Simulation summary

Crystal & Symmetry & Method & Result & experimental value \\
\hline
Co3Al2B2 & Cmmm & r2SCAN+rVV10 & crystal density 6.23 g/cm^3; signed distance to the hull of all other phases (positive above) 46 meV/atom; energy of cohesion 5.36 eV/atom; total density of states (TDOS) at E$_{F}$ 0.30 per eV per atom & - \\
PrHfPd$_{6}$ & P4/mmm & r2SCAN & crystal density 11.70 g/cm^3; signed distance to the hull of all other phases (positive above) -2 meV/atom; total density of states (TDOS) at E$_{F}$ 0.18 per eV per atom & - \\
Mn2TeO6 & P42/mnm & r2SCAN+rVV10 & crystal density 5.74 g/cm^3 & density = 5.69 g/cm³ (trirutile, powder, 293 K, pycnometry) \\
Zn$_{15}$NbO$_{16}$ & Cm & r2SCAN & crystal density 5.61 g/cm^3; signed distance to the hull of all other phases (positive above) 101 meV/atom; energy of cohesion 3.91 eV/atom; total density of states (TDOS) at E$_{F}$ 0.13 per eV per atom & - \\